{"formula": "amorphous In-Ga-Zn oxide (In:Ga:Zn = 4:2:3)", "case": "In atom (bonded to 5 O; to 6 O without the defect; 2.90 Å from the defect) at an O vacancy holding two H (charge +2; as one H on metal and a hydroxyl; the missing O was bonded to 3 In and 1 Zn; nearest metals In at 2.0 Å, Zn at 2.1 Å, In at 2.3 Å, In at 2.7 Å and Ga at 3.1 Å)", "xc": "r²SCAN", "remark": "not checked against measurements; a learned potential made the glass; without the cell's charged background, about 0.2 eV higher per unit of positive charge; with the core hole its sign may differ", "In 1s binding energy shift without final-state effects, relative to the In average in the defect-free film [eV]": 0.59, "In 1s binding energy shift without final-state effects, relative to the same atom in the absence of the defect [eV]": 0.22}
{"formula": "amorphous InGaZnO4 (cooled at 270 K/ps)", "case": "In atom (bonded to 4 O; 3.71 Å from the defect) at an O vacancy (charge +2; the missing O was bonded to 1 In, 2 Ga and 1 Zn; nearest metals Ga at 2.1 Å, In at 2.2 Å, Ga at 2.3 Å, Zn at 2.4 Å and Ga at 3.6 Å)", "xc": "r²SCAN", "remark": "not checked against measurements; a learned potential made the glass; without the cell's charged background, about 0.2 eV higher per unit of positive charge; with the core hole its sign may differ", "In 1s binding energy shift without final-state effects, relative to the In average in the defect-free film [eV]": 0.60, "In 1s binding energy shift without final-state effects, relative to the same atom in the absence of the defect [eV]": 0.10}
{"formula": "amorphous multicomponent oxide with In, Ga and Zn cations in a mole ratio of 10:1:1", "case": "In atom (bonded to 6 O; 2.61 Å from the defect) at interstitial H (charge -1; as a hydroxyl; nearest metals Zn at 2.5 Å, In at 2.6 Å, In at 2.6 Å, In at 3.0 Å and In at 3.3 Å)", "xc": "r²SCAN", "remark": "not checked against measurements; a learned potential made the glass; it may ionize in a larger cell; metals trap two of the electrons, and in HSE06 such forms are almost never as stable as charge +1; without the cell's charged background, about 0.2 eV higher per unit of positive charge; with the core hole its sign may differ", "In 1s binding energy shift without final-state effects, relative to the In average in the defect-free film [eV]": 0.08, "In 1s binding energy shift without final-state effects, relative to the same atom in the absence of the defect [eV]": 0.39}